YNiAl (P-62m) by SevenNet-0 (machine-learned potential) -> average volume per atom 18 Å³/atom